We ran r²SCAN+U on yttrium gallium tungsten oxide (Y₁₁GaW₁₂O₄₈) in Cm, No. 8 (remark: the magnetic order is undecided) and found that its magnetic moment is 0.0 μB per atom.
When AuTa₃₆Si₁₇C₁₈ (01-12) in R3m, No. 160 is calculated with r2SCAN, the surface energy is 2.4 J/m².